First-principles data

DFT-PBEsol gives Cu₂SiTe₃ (space group No. 36) (remark: doubtful: the gap is so narrow that the bands may be inverted) a hole mass (harmonic mean over directions) of 0.189 m_e.
SCAN predicts that Al₃P₂As (space group No. 115) has a hole mass (harmonic mean over directions) of 0.371 m_e.
DFT (r2SCAN) gives MgSiO₃ (magnesium metasilicate) (space group No. 155) a hole mass (harmonic mean over directions) of 2.805 m_e, a shear modulus (Hill average) of 140.2 GPa, a Young's modulus (Hill average) of 349.4 GPa, an elastic constant C11 of 406.8 GPa and an elastic constant C12 of 156.9 GPa. As measured, MgSiO3 (perovskite (GdFeO3 type), Pnma) has a shear modulus of 184.2 GPa (Hill average). As measured, MgSiO3 (phase not stated) has a Young's modulus of 90 GPa (ceramic).
r2SCAN+SOC gives In₃Al₄P₄As₃ (space group No. 160) a hole mass (harmonic mean over directions) of 0.243 m_e.
vdW-DF gives Sn₂OH₂ (space group No. 12) a hole mass (harmonic mean over directions) of 0.560 m_e.
DFT-PBEsol predicts that LaPbS₂Cl (space group No. 11) (remark: doubtful) has a hole mass (harmonic mean over directions) of 1.224 m_e.
DFT (r2SCAN) predicts that ScVO₄ (scandium vanadate) (space group No. 63) (remark: doubtful) has a hole mass (harmonic mean over directions) of 1.998 m_e.
GAM predicts that Cd3Zn5S5Se3 (space group P3m1) has a hole mass (harmonic mean over directions) of 0.435 m_e.
DFT (r2SCAN) gives RbICl₂ (rubidium dichloroiodide) (space group No. 194) a hole mass (harmonic mean over directions) of 2.235 m_e.
EV93 gives ordered Ga₀.₄Al₀.₆As₀.₈Sb₀.₂ (space group No. 160) a hole mass (harmonic mean over directions) of 0.271 m_e.
r2SCAN+D4+SOC predicts that ordered CdS₀.₂₅Te₀.₇₅ (space group No. 121) has a hole mass (harmonic mean over directions) of 0.200 m_e.
DFT (LDA) gives PbGa₂Te₄ (space group No. 66) a hole mass (harmonic mean over directions) of 0.393 m_e.